DFT results

At the vdW-DF3-opt1 level, GaAl$_{2}$B$_{2}$P$_{5}$ (space group Cm) (+1.5% uniaxial deformation along [010]) shows a V/N of 16.7 Å³/atom.
According to r²SCANh, RbCd4P2As (space group R-3m) (+1.5% biaxial strain in the (0001) plane) has a calculated smallest direct gap of 0.626 eV, an energy difference ΔE with respect to the unstrained lattice of 4.023 meV atom⁻¹ and an average in-plane stress (σ$_{xx}$ + σ$_{yy}$)/2 (tensile > 0) of 1.609 GPa.
At the r²SCAN+rVV10 level, HfRuCuSi2 (space group I-4m2) shows an enthalpy of formation of -0.57 eV/atom.
According to rev-vdW-DF2, Ba2PdAuP2 (space group P-6m2) has a wavenumber of the lowest-lying optical phonon at the Brillouin zone centre (negative if imaginary) of 63.44 cm^-1.